Computed values

When ZnS0.9375Te0.0625/AlP on ZnS(110) is calculated with HSE06 + spin-orbit coupling, the hole barrier from the first layer into the second is -0.328 eV, the theoretical first layer's gap is 2.88 eV and the theoretical second layer's gap is 2.02 eV. We ran HSE06 + spin-orbit coupling on In0.25Ga0.75N/In0.0625Al0.3125Ga0.625N on Al0.0625Ga0.9375N(10−10) (remark: this method failed a lab check: barrier for holes) and found that its hole barrier from the first layer into the second is 0.261 eV.